Computed values

La4Te7 [P-42m] / r2SCAN+rVV10 / bulk modulus K: 54 GPa
MoRh5 [P-62m] / r²SCAN / enthalpy of formation: -0.17 eV atom⁻¹
GaFe4Cr [Imma] / r²SCAN / saturation magnetic polarisation Js: 1.18 T / spin polarization at EF: -40 %
ScMn2Al4 [I4/mmm] / r²SCAN / magnetization M: 0.00 μB/atom
PaV(PO4)2 [P-3m1] / r2SCAN+U / largest sphere-integrated spin magnetic moment: 2.19 Bohr magnetons
Hf2PtSi2 [P4/mbm] / r²SCAN / C11: 308 GPa / C12: 127 GPa / C13: 138 GPa / C33: 250 GPa / C44: 123 GPa / C66: 103 GPa
YCo3Cu2 [P6/mmm] / r²SCAN / number of electrons in occupied 4d states per Y atom: 2.4 / occupied Y 4d band center relative to the Fermi level: -2.77 eV / number of electrons in occupied 3d states per Co atom: 7.8 / occupied Co 3d band center relative to the Fermi level: -2.40 eV / number of electrons in occupied 3d states per Cu atom: 9.7 / occupied Cu 3d band center relative to the Fermi level: -3.44 eV
La4PdAl [P21/m] / r²SCAN / V/N: 29.5 Å3/atom
YbP5 [P21] / r²SCAN / Fermi-level density of states g(EF) in the presence of SOC: 0.58 per eV per atom
SnAg2LaSe4 [P2/m] / r2SCAN+rVV10 / unscreened Drude plasma energy: 3.04 eV / minimum unscreened ħω_p over polarizations: 2.53 eV / first (lowest) plasmon energy: 14.24 eV / solar absorptance at zero transmittance: 67 % / visible light transmittance of a 10 nm film: 56 % / hyperbolic bandwidth: 0.00 eV
Al5AgLa [P4/mmm] / r²SCAN / La-site Vzz: 1.65 ×10²¹ V/m² / η of the EFG at La: 0.00 / absolute value of the nuclear quadrupole coupling constant of lanthanum: 8.21 MHz / highest nuclear quadrupole resonance frequency of lanthanum: 1.76 MHz
RhMn3Li3S8 [R-3m] / r²SCAN / first-neighbor distance r(Rh–S): 2.38 Å / first-neighbor distance r(Mn–S): 2.42 Å / first-neighbor distance r(Li–S): 2.61 Å